Simulation summary

## Al1 N5 Sc2 Y2 in R3m, +1% strain applied along the [1-100] axis
CAM-B3LYP+SOC results
calculated band-gap energy: 3.95 eV